Calculated properties

[rVV10] V3S2 in I4/mmm, sheet, 3 layers: D(E) averaged from about 0.2 eV below to about 0.2 eV above EF = 0.661 states/eV per atom
[HISS] trigonal CaMg2PBi in No. 156: calculated bandgap = 1.4 eV
[r2SCAN+SOC] orthorhombic WPt3 in No. 59: D(E) averaged from about 0.4 eV below to about 0.4 eV above EF = 0.561 states/eV per atom
[DFT-LDA] Zr6BiSb in Pm-3, neutral Bi-on-Sb antisite, 32-atom cell: D(E) averaged from about 0.4 eV below to about 0.4 eV above EF = 1.332 states/eV per atom
[r2SCAN meta-GGA] monoclinic Sr3CaSn4O12 in No. 6: calculated widest gap in the density of states around EF = 2.767 eV, calculated HOMO-LUMO energy gap ΔEHL = 2.767 eV
[r2SCAN meta-GGA] orthorhombic W2Si in No. 70, (0 1 0)-oriented surface, thickness t = 4.2 Å: WF = 4.2 eV
[HSE06 hybrid DFT] RhClI2, selenium substitutional on iodine in a sheet, substitution level 1/16: ionization potential (IP) = 6.6 eV
[r2SCAN meta-GGA] trigonal Ti3Pt2NiSi3 in No. 156, (11-20)-oriented surface, thickness t = 6.1 Å: surface energy = 2.3 J m-2